With r²SCAN+rVV10, we obtain for As incorporated on the Sb sublattice (AsSb) in indium(III) antimonide-I a Q_Bader(As), q = 0 of -0.80 e.
With r²SCAN+rVV10, we obtain for As on Se's site in cristobalite-like GeSe2 (I-42d) a Q_Bader(As), q = +1 of 0.14 e, a Q_Bader(As), q = 0 of -0.06 e and a Q_Bader(As), q = -1 of -0.30 e.
With DFT (r2SCAN), we obtain for As incorporated on the O sublattice (AsO) in yttrium aluminum garnet (Y3Al5O12) a Q_Bader(As), q = +5 of 1.65 e, a Q_Bader(As), q = +4 of 1.03 e, a Q_Bader(As), q = +3 of 0.45 e, a Q_Bader(As), q = +1 of -0.85 e, a Q_Bader(As), q = 0 of -1.39 e and a Q_Bader(As), q = -1 of -1.95 e.
With DFT (r2SCAN), we obtain for As incorporated on the Zr sublattice (AsZr) in tetragonal zirconium dioxide a Q_Bader(As), q = +1 of 2.83 e and a Q_Bader(As), q = -1 of 1.84 e.